First-principles data

Compound  Case  Theory  Remark  E_t − E_v (0/-1), Si [eV]
a regular Si-Si bond with added F near the interface of SiO2 on Si(001) (model 2)  1.9 Å into the Si from interface 1  DFT-r2SCAN  one site in one model; a metastable level in HSE06; the passivant doesn't stay bonded at the defect; the defect moves or rebonds away from this site; its rebonding leaves an atom further out short of a bond; the same calculation in HSE06 missed its lab check  0.60